Q: What does ωB97X-D3(BJ) give for gaseous CFCl2I⁺ (doublet, cation of: dichlorofluoroiodomethane)?
A: The Hirshfeld spin population on the F atom is 0.00, the lowest Hirshfeld spin population on one Cl atom is 0.00, the highest Hirshfeld spin population on one Cl atom is 0.19 and the Hirshfeld spin population on the I atom is 0.81.

Task: estimate the ωB97X-D3(BJ) result for gaseous ClF2 (name: chlorine difluoride).
Answer: zero-point energy 0.089 eV

Task: estimate the r²SCAN+rVV10+SOC result for the in-layer Fe interstitial defect in free-standing ML 2H-WS2 (remark: the same atoms are lower as another defect; one charge is never the lowest in HSE06 (negative U); such values missed their lab check).
Answer: transition level above valence band (+1/0) 0.68 eV, transition level below conduction band (+1/0) 1.03 eV, transition level relative to the vacuum level (+1/0) -5.04 eV, transition level above valence band (0/-1) 1.12 eV, transition level below conduction band (0/-1) 0.59 eV and transition level relative to the vacuum level (0/-1) -4.60 eV

Task: estimate the transition-state theory on r²SCAN+rVV10 result for the reaction SiPh(OMe)3 → SiPh(OMe)2* + OMe* (SiPh(OMe)3 = trimethoxy(phenyl)silane) on bare TiN(100) (1.16 nm² cell, gas at 10 Pa) (remark: this method missed its lab check on sticking probabilities; crowded by its periodic images; the product can fall back, so it assumes a further step that takes 1 s).
Answer: log10 of the net rate per site in s⁻¹, ignoring competing reactions (150 °C) -3.9, log10 of the net rate per site in s⁻¹, ignoring competing reactions (250 °C) -2.7, log10 of the net rate per site in s⁻¹, ignoring competing reactions (350 °C) -2.0 and log10 of the net rate per site in s⁻¹, ignoring competing reactions (450 °C) -3.1